First-principles data

1. Ge5Si (P21), (100) surface, 11.8 Å film, hydrogen-capped: GAM theoretical smallest direct gap 1.155 eV
2. NaICl₂ (P6₃/mmc, no. 194): HSE theoretical smallest direct gap 2.582 eV
3. Ga₃Al₂N₃P₂(11-20) surface (R3m, no. 160), 6.8 Å film: HSE theoretical smallest direct gap 1.839 eV
4. MgCu₂SiS₂Se₂ (Fmm2, no. 42): N12-SX theoretical smallest direct gap 2.563 eV
5. InPS₂Se₂(100) surface (C2, no. 5), 11.8 Å film: HSE12s theoretical smallest direct gap 2.619 eV
6. Mg2Zn3SSe4 (R3m), (11-20) surface, 8.0 Å film: r²SCAN theoretical smallest direct gap 2.828 eV
7. Sr₂AuSb(110) surface (Fm-3m, no. 225), 11.0 Å film: GGA-PBEsol theoretical smallest direct gap 0.503 eV
8. TlF, thin film exposing the (010) face, about 9 Å thick, with K for the outermost Tl: HSE theoretical smallest direct gap 4.623 eV